Simulation summary

According to DFT (r2SCAN), Li₂CdPb (space group No. 216) has a density of 6.69 g/cm³, an energy above competing phases of 3 meV/atom, a cohesive energy of 2.06 eV/atom and a states at Fermi level of 0.11 per eV per atom.